tetragonal Ni2CrO5 [I41/amd, tetragonal]
functional: r2SCAN+U
largest altermagnetic splitting: 0.30 eV
mean altermagnetic splitting: 0.067 eV
lead of the best altermagnetic order over the best other: 32.3 meV per magnetic atom

monoclinic Tc2OBr4Cl2 [C2/m, monoclinic]
functional: r2SCAN+rVV10
energy of formation: -0.80 eV per atom